Computed values

crystal	space group	method	remark	calculated VBM–CBM gap [eV]
C7H9NO2S	P1	HSE	-	5.10
tetragonal MgVNi2	P4/mmm	r²SCAN	-	0.00
Sc3IrAl3Si2	P-62m	r²SCAN	-	0.00
monoclinic La2IrSn3	Cm	r²SCAN	-	0.00
cubic NpVF6	Fm-3m	r2SCAN+U	-	0.47
tetragonal CsAgMgTe2	I-4m2	HSE	-	2.56
monoclinic RbSrTiBr6	Cc	r2SCAN+U+rVV10	-	1.70
triclinic AuGe13Si17P	P1	HSE	-	0.00
Rb2MoBrCl6	P1	HSE	-	1.05
monoclinic DyAg(C2O4)(SO4)·H2O	C2/m	HSE	4f levels left out	4.62
monoclinic Tl2FeP2O6	C2/m	HSE	-	3.86
monoclinic KLiFeBr5	C2/c	HSE	-	2.48